Calculated properties

compound	case	method	max. bond angle Cl-Mo-F [deg]
gaseous MoFCl4⁻	triplet, anion of: tetrachlorofluoromolybdenum	ωB97X-D3(BJ)	121